Computed values

gaseous NF2Br, name: bromodifluoroamine
functional: G0W0@ωB97X-D3(BJ)//ωB97X-D3(BJ)
remark: not checked against measurements
vertical ionization energy from occupied level 9 (counted from the HOMO, degenerate levels as one): 20.2 eV
vertical ionization energy from occupied level 10 (counted from the HOMO, degenerate levels as one): 24.6 eV
vertical ionization energy from occupied level 11 (counted from the HOMO, degenerate levels as one): 27.8 eV
vertical ionization energy from occupied level 12 (counted from the HOMO, degenerate levels as one): 38.4 eV
vertical ionization energy from occupied level 13 (counted from the HOMO, degenerate levels as one): 40.8 eV

gaseous SiHF2Br, name: bromodifluorosilane
functional: G0W0@ωB97X-D3(BJ)//ωB97X-D3(BJ)
remark: not checked against measurements
vertical ionization energy from occupied level 9 (counted from the HOMO, degenerate levels as one): 20.1 eV
vertical ionization energy from occupied level 10 (counted from the HOMO, degenerate levels as one): 25.1 eV
vertical ionization energy from occupied level 11 (counted from the HOMO, degenerate levels as one): 38.2 eV